We ran PET-OMat-S (machine-learned potential) on S substituting for Se in Y6Te3Se2 (C2/m) (1 in 6) and found that its substitution energy is -0.4 eV. When the (110) surface of GaNbO4 (I41md) (9.3 Å film) is calculated with DFT (r2SCAN), the ionization potential is 8.2 eV. When Al2PAs (I-42d) is calculated with WC, the hole mass (harmonic mean over directions) is 0.282 m_e. We ran r2SCAN+rVV10 on NiVO4 (C2/c) and found that its net moment is 0.2 μB per atom.